First-principles data

At the isotropic Eliashberg theory in r2SCAN level, HfTa2Nb5 (P4/mmm) shows an isotropic Migdal–Eliashberg critical temperature of 18.7 K.
According to isotropic Eliashberg theory in r2SCAN, Zn2GaAl2 (I4/mmm) (spin-orbit: if heavy) has an isotropic Migdal–Eliashberg critical temperature of 2.3 K.
According to isotropic Eliashberg theory in r2SCAN, LiCu2Si (Fm-3m) (spin-orbit: if heavy) has an isotropic Migdal–Eliashberg critical temperature of 0.0 K.
According to isotropic Eliashberg theory in r2SCAN, HfTi2TaN4 (P-3m1) has an isotropic Migdal–Eliashberg critical temperature of 3.9 K.
According to isotropic Eliashberg theory in PBEsol, Fr2Rb2Se (R-3m) has an isotropic Migdal–Eliashberg critical temperature of 0.0 K.
According to isotropic Eliashberg theory in r2SCAN, Mo3C2 (Pnnm) has an isotropic Migdal–Eliashberg critical temperature of 11.0 K. When Mo3C2 (hexagonal, P63/mmc) is measured, the superconducting temperature is 8 K.
According to Eliashberg theory (on r2SCAN's linear response, with PBEsol's spin-orbit correction), Zr8Re (R-3) (spin-orbit: if heavy) has an isotropic Migdal–Eliashberg critical temperature of 10.3 K, an anisotropic Eliashberg T_c (r2SCAN, with any spin-orbit correction) of 10.4 K, a λ_ep of 1.39, a logarithmic average phonon frequency ω_log in r2SCAN, including any spin-orbit correction of 8.7 meV, a γ (r2SCAN, with SOC correction if any) of 61.24 mJ/(mol K²) and an intrinsic London penetration depth from r²SCAN, with any correction for spin-orbit coupling of 99 nm.
According to isotropic Eliashberg theory in r2SCAN, ordered Zr0.75Ti0.25N (I4/mmm) (spin-orbit: if heavy) has an isotropic Migdal–Eliashberg critical temperature of 17.0 K.